First-principles data

1. BeCdSi2As4 (space group I-4), -1.5% axial strain in the [001] direction: r2SCAN lowest optical phonon at the zone centre (negative if imaginary) 77.95 cm⁻¹